Computed values

compound	symmetry	case	functional	remark	result
V4Pd	Fmmm	at 12 GPa	r2SCAN-L	-	density of states within about 0.2 eV of the Fermi level 1.194 states/eV per atom
ZnIr$_2$Mn	P4/mmm, #123	-	vdW-DF-cx	not the ground state	density of states within about 0.2 eV of the Fermi level 0.794 states/eV per atom; mean Fermi velocity 4.126 10⁵ m/s; spin polarisation near the Fermi level 17.41 %; largest spin moment on one atom 0.757 μB
AlInNAs	Pmm2, #25	-	GGA-PBEsol	-	density of states within about 0.2 eV of the Fermi level 0.230 states/eV per atom; mean Fermi velocity 7.301 10⁵ m/s
HgZrSc$_4$	P4/mmm, #123	-	r2SCAN+SOC	-	density of states within about 0.2 eV of the Fermi level 1.374 states/eV per atom
SnIn$_2$STe$_2$	P3m1, #156	-	r²SCAN	-	density of states within about 0.2 eV of the Fermi level 0.257 states/eV per atom
RuNiLaGe$_2$	P4/nmm, #129	-	r2SCAN-L	-	density of states within about 0.2 eV of the Fermi level 0.551 states/eV per atom
GaHf$_2$C	R3m, #160	6 GPa	r2SCAN+SOC	doubtful: the average over energy may be far from the value at the Fermi level itself, and can even change the other way	density of states within about 0.2 eV of the Fermi level 0.245 states/eV per atom
Al$_2$Rh$_5$U	I4/mmm, #139	-	PBEsol+SOC	-	density of states within about 0.2 eV of the Fermi level 0.881 states/eV per atom
Au$_2$La$_3$	P4/mbm, #127	-	HSE06	-	density of states within about 0.2 eV of the Fermi level 0.880 states/eV per atom; energy relative to the I4/mmm structure -27.31 meV/atom
HfTaSnTe6	P3m1	-	r2SCAN+D3(BJ)	-	density of states within about 0.2 eV of the Fermi level 0.419 states/eV per atom
PdFeLaSb$_2$	P4/nmm, #129	-	LDA	-	density of states within about 0.2 eV of the Fermi level 0.830 states/eV per atom
La$_4$AsP$_2$Se	P2/m, #10	-	HSE06	-	density of states within about 0.2 eV of the Fermi level 0.233 states/eV per atom; shear modulus (Hill average) 46.66 GPa; Young's modulus (Hill average) 116.1 GPa; Poisson's ratio (Hill average) 0.244; longitudinal speed of sound in a polycrystal 4.921 km/s; transverse speed of sound in a polycrystal 2.863 km/s
ZnNiAs	F-43m, #216	-	AM05	-	density of states within about 0.2 eV of the Fermi level 0.419 states/eV per atom; mean Fermi velocity 6.849 10⁵ m/s
Pd3Sn	Fm-3m	-	BEEF-vdW	-	density of states within about 0.2 eV of the Fermi level 0.444 states/eV per atom; mean Fermi velocity 7.950 10⁵ m/s
InPd$_6$Sb	P4/mmm, #123	-	HSE06	-	density of states within about 0.2 eV of the Fermi level 0.134 states/eV per atom
Pt$_2$HfSSe$_5$	P3m1, #156	-	LDA	-	density of states within about 0.2 eV of the Fermi level 0.130 states/eV per atom
Ba$_2$P$_2$O$_5$	P4/mmm, #123	cell parameters taken from Ba$_2$V$_2$O$_5$	AM05+SOC	-	density of states within about 0.2 eV of the Fermi level 0.114 states/eV per atom
B2 PtTi	-	-	HSE12	-	density of states within about 0.2 eV of the Fermi level 0.750 states/eV per atom; mean Fermi velocity 6.207 10⁵ m/s
Y5Cu4Ga	P4/mmm	-2.4% uniaxial strain along [001]	GGA-PBEsol	-	density of states within about 0.2 eV of the Fermi level 0.600 states/eV per atom; uniaxial stress, positive in tension -2.474 GPa
CdNi$_2$Pd	P4/mmm, #123	-	LDA (VWN)	-	density of states within about 0.2 eV of the Fermi level 1.171 states/eV per atom; mean Fermi velocity 2.722 10⁵ m/s; spin polarisation near the Fermi level -39.68 %; largest spin moment on one atom 0.399 μB
GeC	P3m1, #156	cell parameters taken from SiC	WC	-	density of states within about 0.2 eV of the Fermi level 0.239 states/eV per atom
Co5Ni4	I4/mmm	-	r²SCAN	-	density of states within about 0.2 eV of the Fermi level 0.916 states/eV per atom; spin polarisation near the Fermi level -70.67 %; largest spin moment on one atom 1.886 μB
CdSr$_2$GeN	P2$_1$/m, #11	cell parameters taken from Sr$_2$ZnGeN	vdW-DF2	-	density of states within about 0.2 eV of the Fermi level 0.420 states/eV per atom
InAg$_2$CuLa$_4$	R-3m, #166	-	vdW-DF-C09	-	density of states within about 0.2 eV of the Fermi level 1.054 states/eV per atom
PtPdB	P2/m, #10	+1.5% biaxial strain parallel to (001)	GGA-PBEsol	-	density of states within about 0.2 eV of the Fermi level 0.286 states/eV per atom; energy relative to the unstrained cell 3.058 meV/atom; mean in-plane stress, positive in tension 2.257 GPa
SnHfSe$_2$Te$_2$	P3m1, #156	1.5 GPa	r²SCAN	-	density of states within about 0.2 eV of the Fermi level 0.148 states/eV per atom
WPbS$_2$Se$_2$	P-3m1, #164	-	r2SCAN+rVV10	-	density of states within about 0.2 eV of the Fermi level 0.356 states/eV per atom
Nb4V2Mo3	P-3m1	+1% biaxial strain in the (0001) plane	r2SCAN+rVV10	-	density of states within about 0.2 eV of the Fermi level 1.009 states/eV per atom
NiSi	Pmmn, #59	[001], [010] shear strain component = +1.12%	N12-SX	-	density of states within about 0.2 eV of the Fermi level 0.183 states/eV per atom; mean Fermi velocity 8.033 10⁵ m/s
Cu$_7$Nb	Fm-3m, #225	-	vdW-DF2	doubtful: the run may have ended in a false, metastable or unconverged electronic or spin state	density of states within about 0.2 eV of the Fermi level 1.009 states/eV per atom; largest spin moment on one atom 0.000 μB
Ge$_2$SnC$_2$	C2/m, #12	-	GGA-PBEsol	doubtful: the k-mesh, or the interpolation on it, may be too coarse	density of states within about 0.2 eV of the Fermi level 0.284 states/eV per atom
CoRh$_4$Ru$_3$	Amm2, #38	-	r²SCAN	-	density of states within about 0.2 eV of the Fermi level 1.157 states/eV per atom; spin polarisation near the Fermi level 4.07 %; largest spin moment on one atom 1.942 μB